r2SCAN+rVV10 gives Sn3O2F2 in P21/m a net magnetic moment of 0.00 μB/atom.

r2SCAN gives MnN4 in I41/amd a net magnetic moment of 0.60 μB/atom.